Calculated properties

| crystal | case | method | remark | result |
|---|---|---|---|---|
| Cu(100) (clean surface) | reaction Hf(NMe2)4 → Hf(NMe2)3* + NMe2* (Hf(NMe2)4 = tetrakis(dimethylamido)hafnium) at a full inhibitor layer of butanethiol (bound by BuSH → C4H9S* + ½ H2; 5.9 per nm²), less one molecule per cell,, 1.01 nm² cell, gas at 10 Pa | transition-state theory on optB88-vdW//r²SCAN+rVV10 | not checked against measurements; a surface atom is drawn up, over an unknown barrier; from a constrained structure, not a true saddle; its electronic state is in doubt; the final products' energy is unknown; the reference layer relaxed to a lower form; with estimated vibrations | log10 of the net rate per site in s⁻¹, ignoring competing reactions (150 °C) -43.2; log10 of the net rate per site in s⁻¹, ignoring competing reactions (250 °C) -36.0; log10 of the net rate per site in s⁻¹, ignoring competing reactions (350 °C) -31.0 |
| a-Si<sub>3</sub>N<sub>4</sub> with 4.3 NH<sub>2</sub>/nm² and 4.3 NH/nm² | reaction C8H18O3P* + H2O → OctPO3H2 + OH* at a full inhibitor layer of octylphosphonic acid (bound by OctPO3H2 + NH2* → PC8H18O3* + NH3; 4.3 per nm²), 1.16 nm² cell, gas at 10 Pa | transition-state theory on r²SCAN+rVV10 | this method missed its lab check on layers' densities and losses; its edge-sharing tetrahedra may be unusually reactive; one patch of a glass that a learned potential made; the slab has a lower form | log10 of the net rate per site in s⁻¹, ignoring competing reactions (150 °C) -13.3; log10 of the net rate per site in s⁻¹, ignoring competing reactions (250 °C) -8.9; log10 of the net rate per site in s⁻¹, ignoring competing reactions (350 °C) -6.9; log10 of the net rate per site in s⁻¹, ignoring competing reactions (450 °C) -5.8 |